monoclinic Ta4CTe5 (C2/m) / r2SCAN meta-GGA / E_f -0.44 eV per atom
monoclinic CaLa8Co4 (C2/m) / r2SCAN meta-GGA / E_f 0.03 eV per atom
Ti3Ni2Ir2 (C2/m) / r2SCAN meta-GGA / E_f -0.64 eV per atom
rhombohedral PtAu (R-3m) / r2SCAN meta-GGA / E_f 0.02 eV per atom
orthorhombic La6Co2Au (Immm) / r2SCAN meta-GGA / E_f -0.20 eV per atom
Hf2Co2Si (Cmmm) / r2SCAN meta-GGA / E_f -0.39 eV per atom
monoclinic Rb2ThUN4 (P2/m) / r2SCAN meta-GGA / E_f -1.17 eV per atom
SrAg2Al2 (I4/mmm) / r2SCAN meta-GGA / E_f -0.24 eV per atom
tetragonal WMoCr14 (P4/mmm) / r2SCAN meta-GGA / E_f 0.07 eV per atom
monoclinic Cs2ThPo3 (C2/m) / r2SCAN+rVV10 / E_f -1.21 eV per atom
orthorhombic NaCu2TaS4 (Ama2) / r2SCAN meta-GGA / E_f -0.90 eV per atom
trigonal RbKHg2As2 (P-3m1) / r2SCAN+rVV10 / E_f -0.45 eV per atom